Simulation summary

| crystal | case | functional | remark | Ea [eV] | backward barrier from the adsorbed products [eV] | ΔE‡_overall, largest rise from any state to a subsequent one, desorption step included [eV] |
|---|---|---|---|---|---|---|
| α-cristobalite SiO2(101) with 4.9 single silanols per nm² | reaction O-Hf(NEtMe)3* → O-HfH(NEtMe)2* + MeN=CHMe (β-hydride elimination; following O-H* + Hf(NEtMe)4 → O-Hf(NEtMe)3* + HNEtMe; the grafted Hf is bonded to one O and one OH of the surface), 1.63 nm² cell | RPBE//r2SCAN+rVV10 | not checked against measurements; the saddle may be that of another motion | 1.61 | 0.49 | 1.61 |